With r²SCAN+rVV10, we obtain for one H2 molecule in a-Na2Si2O5 (most stable site in a single supercell, center 2.47 Å from the nearest unperturbed host atom, shortest guest–host distance d(H–O) = 2.36 Å) (remark: not checked against measurements; a learned potential made the glass; bonds of the glass change) a solution energy (from the free gas, negative if bound) of -0.14 eV and a zero-point correction to the solution energy of 0.11 eV.